Calculated properties

When ZrP2S6 (Fdd2) is calculated with r2SCAN and r2SCAN+rVV10 (remark: signs depend on the cell's orientation), the ions' part of the Pockels coefficient (r23) is 2.48 pm/V, the ions' part of the Pockels coefficient (r33) is -3.43 pm/V, the ions' part of the Pockels coefficient (r42) is 2.15 pm/V, the ions' part of the Pockels coefficient (r13) is 1.98 pm/V and the ions' part of the Pockels coefficient (r51) is 0.59 pm/V.